Calculations on HfCoAs₂ (space group P4/nmm) with r²SCAN yield a magnetisation μ0M of 0.19 T and an electron spin polarisation at εF of -12 %. With r²SCAN+rVV10, we obtain for K₄FeSe₄ (space group P4₂/nmc) a magnetisation μ0M of 0.16 T and an electron spin polarisation at εF of 100 %. Calculations on KTi₈O₁₆ (space group P1̄) with r²SCAN+U yield a magnetisation μ0M of 0.038 T and an electron spin polarisation at εF of 100 %. With r²SCAN+U, we obtain for ZrV3O9 (space group Cc) a magnetisation μ0M of 0.053 T.